When a substitutional As impurity at the N site (AsN) in β-trisilicon tetranitride (6h N site, q = -2, As off-site, no free-carrier scattering, 1×10²⁰ cm⁻³) is calculated with r2SCAN + T-matrix and Boltzmann transport (remark: this method missed its lab check on dopants that give free carriers; the defect's scattering is probably a little low; this method makes the pure crystal's conductivity far too high), the mean phonon-defect scattering rate at 2 THz (force-constant perturbation only) is 0.83 ns⁻¹, the mean phonon-defect scattering rate at 3 THz (force-constant perturbation only) is 7.7 ns⁻¹, the mean phonon-defect scattering rate at 4 THz (force-constant perturbation only) is 20 ns⁻¹, the mean phonon-defect scattering rate at 6 THz (force-constant perturbation only) is 200 ns⁻¹, the mean phonon-defect scattering rate at 8 THz (force-constant perturbation only) is 220 ns⁻¹ and the mean phonon-defect scattering rate at 12 THz (force-constant perturbation only) is 200 ns⁻¹.
When a substitutional La impurity at the Al site (LaAl) in AlSb (aluminium antimonide) (No. 216) (neutral, off-site La, vacancy–interstitial-like, defect concentration 1×10²⁰ cm⁻³) is calculated with PBEsol (partly with r2SCAN force constants) + T-matrix and Boltzmann transport (remark: the same calculation in r2SCAN missed its lab check), the mean phonon-defect scattering rate at 0.5 THz (force-constant perturbation only) is 0.35 ns⁻¹, the mean phonon-defect scattering rate at 1 THz (force-constant perturbation only) is 13 ns⁻¹, the mean phonon-defect scattering rate at 1.5 THz (force-constant perturbation only) is 110 ns⁻¹, the mean phonon-defect scattering rate at 2 THz (force-constant perturbation only) is 97 ns⁻¹ and the mean phonon-defect scattering rate at 3 THz (force-constant perturbation only) is 49 ns⁻¹.
We ran r2SCAN + T-matrix and Boltzmann transport on a substitutional Pd impurity at the Ga site (PdGa) in beta-gallium sesquioxide (octahedral Ga site, +1 charge state, free-carrier scattering neglected, defect concentration 1×10²⁰ cm⁻³) (remark: this method missed its lab check on dopants that give free carriers; the defect's scattering is probably a little low; the longest shear waves are probably too slow) and found that its mean phonon-defect scattering rate at 1 THz (force-constant perturbation only) is 0.11 ns⁻¹.
When a substitutional Se impurity at the O site (SeO) in ZnInGaO₄ (IGZO) (No. 160) (ordered structure, O site coordinated by 1 Ga and 3 Zn, neutral charge state, defect concentration 1×10²⁰ cm⁻³) is calculated with HSE06 (partly with r2SCAN force constants) + T-matrix and Boltzmann transport (remark: the same calculation in r2SCAN missed its lab check; the real, disordered material conducts heat much less well), the mean phonon-defect scattering rate at 0.5 THz (force-constant perturbation only) is 0.0066 ns⁻¹ and the mean phonon-defect scattering rate at 1.5 THz (force-constant perturbation only) is 1.4 ns⁻¹.